Computed values

When neutral Oᵢ in Nb₂PtSi₂ (space group C2/m) (30-atom cell, from the pure elements) is calculated with HSE06 (remark: doubtful: it includes the strain energy of another functional's geometry), the defect formation energy is -1.30 eV. When a neutral Se vacancy in Fr3TeSe (space group P-6) (30-atom cell) is calculated with DD-r²SCANH, the theoretical largest spacing between adjacent energy levels near the Fermi level is 2.806 eV and the theoretical energy of the lowest unoccupied state relative to the highest occupied state is 2.806 eV. When C_N in B₅N₄P (space group I4̄) (1 in 16) is calculated with HSE06, the theoretical largest spacing between adjacent energy levels near the Fermi level is 3.524 eV and the theoretical energy of the lowest unoccupied state relative to the highest occupied state is 0.000 eV. We ran TM on the (110) surface of Y2ZnIn (space group Fm-3m) (10.3 Å film) (remark: doubtful: it includes the strain energy of another functional's geometry) and found that its specific surface energy is 1.27 J/m². When a two-dimensional structure of SnPtSe₄ (space group C2/m) (2 layers) is calculated with r²SCAN+rVV10, the theoretical E_gap is 0.78 eV. When Ge substituting for C (site 2 of 6) in Ta3TiV2C6 (space group P3m1) (1 in 24) is calculated with optB86b-vdW (remark: doubtful: it includes the strain energy of another functional's geometry), the substitution energy is 3.97 eV. We ran HSE06 on neutral Rh_Mg in MgTiIrRh (space group F4̄3m) (32-atom cell, from the pure elements) (remark: doubtful: it includes the strain energy of another functional's geometry) and found that its defect formation energy is 2.64 eV. When Br substituting for Cl in ZrICl (space group C2/m) (5.56% Br) is calculated with r²SCAN+D3(BJ), the lattice constant a is 14.88 angstrom, the lattice constant b is 3.577 angstrom, the unit cell dimension c is 6.401 angstrom, the average distance from the dopant site to its 3 nearest neighbors is 2.811 angstrom and the change in average atomic volume is 0.412 %. When Pb_Cd in zinc blende CdS (1 in 16) is calculated with r²SCAN, the lattice constant a is 5.925 angstrom, the average distance from the dopant site to its 4 nearest neighbors is 2.809 angstrom and the change in average atomic volume is 2.127 %. When Ba₄BO₇ (space group P1) (close pair) is calculated with HSE06, the theoretical largest spacing between adjacent energy levels near the Fermi level is 1.723 eV and the theoretical energy of the lowest unoccupied state relative to the highest occupied state is 1.113 eV. When Hf₃Zr₄Sc₅Co₂Bi₄ (space group Amm2) is calculated with MACE-MPA-0 (machine-learned potential), the speed of sound (shear waves, polycrystal) is 2.255 km s⁻¹ and the elastic Debye temperature θ_D is 267.5 K. When neutral V_Ba in BaAg₂GaGe (space group P4/nmm) (30-atom cell, from the pure elements) is calculated with PBEsol, the defect formation energy is 3.61 eV. We ran MS1 on a neutral Ta vacancy (site 2 of 3) in Ta6Nb2CN3 (space group P2/m) (24-atom cell) and found that its mean density of states in a window of roughly ±0.4 eV centred on E_F is 0.408 states/eV per atom. We ran GAM on Sc₂AsPO₈ (space group Amm2) and found that its compression modulus is 84 GPa. We ran GAM on Bi substituting for V in Rb2VAs2 (space group Ibam) (1 in 6) (remark: doubtful: it includes the strain energy of another functional's geometry) and found that its substitution energy is 0.45 eV. When In_Ir in D019 WIr₃ (1 in 18) is calculated with r²SCAN, the mean density of states in a window of roughly ±0.4 eV centred on E_F is 0.579 states/eV per atom. We ran MS-B86bl on Ta₂V₂CrMn (space group P4mm) and found that its mean density of states in a window of roughly ±0.4 eV centred on E_F is 0.802 states/eV per atom. We ran PET-MAD-S 1.6 (machine-learned potential) on GaAl₃P₃As(112̄0) (space group P3m1) (5.8 Å film) and found that its specific surface energy is 0.88 J/m². When HfZrGe (space group P6̄2m) is calculated with SG4, the theoretical E_gap is 0.00 eV. When Fe13Co2Pt (space group P4/mmm) is calculated with PBEsol, the net magnetic moment of the simulation cell (spin only) is 36.39 μ_B and the largest single-site spin moment (m_max) is 2.607 μ_B. We ran TM on neutral V_As (site 2 of 3) in Y₆PAs₅ (space group C2/m) (36-atom cell) and found that its mean density of states in a window of roughly ±0.4 eV centred on E_F is 0.208 states/eV per atom. When Sc₂RhPd(110) (space group P4/mmm) (9.0 Å film) is calculated with HSE06, the mean density of states in a window of roughly ±0.2 eV centred on E_F is 0.576 states/eV per atom. We ran PET-OMat-S (machine-learned potential) on NbAu₄(001) (space group I4/mmm) (10.2 Å film) and found that its specific surface energy is 0.75 J/m². We ran r²SCAN on TiSiO4 (space group F-43m) and found that its theoretical largest spacing between adjacent energy levels near the Fermi level is 4.560 eV and its theoretical energy of the lowest unoccupied state relative to the highest occupied state is 4.560 eV. We ran HISS on SrNi₂Ge(112̄0) (space group R3̄m) (8.2 Å film) and found that its vacuum work function is 3.33 eV. When MoW3O6 (space group R3) is calculated with r²SCAN, the formation energy from the elements is -1.73 eV per atom. When neutral Pdᵢ in LaPd₆Bi (space group P4/mmm) (32-atom cell, from the pure elements) is calculated with optB88-vdW (remark: doubtful: it includes the strain energy of another functional's geometry), the defect formation energy is 1.07 eV. We ran PBEsol+U+SOC on Pr2O2S (space group P-3m1) and found that its largest single-site spin moment (m_max) is 1.849 μ_B and its magnitude of the largest atomic orbital magnetic moment is 2.127 μ_B. When Ni_Cr in cubic spinel CuCr₂O₄ (25% Ni) is calculated with HSE06 (remark: doubtful), the net magnetic moment of the simulation cell (spin only) is 8 μ_B and the largest single-site spin moment (m_max) is 2.778 μ_B. We ran HSE06 on the (11-20) surface of Ba2AuSi (space group R3m) (4.4 Å film) (remark: doubtful: it includes the strain energy of another functional's geometry) and found that its specific surface energy is 0.51 J/m². We ran PBEsol on a (10-10) film of La6GaSb2 (about 15 Å thick (on the ordered crystal's own axes), with Y for the outermost La) and found that its vacuum work function is 3.04 eV. When neutral Cuᵢ in In₃Ga₂P₅ (space group Imm2) (30-atom cell) is calculated with HSE06, the theoretical largest spacing between adjacent energy levels near the Fermi level is 1.521 eV and the theoretical energy of the lowest unoccupied state relative to the highest occupied state is 0.000 eV.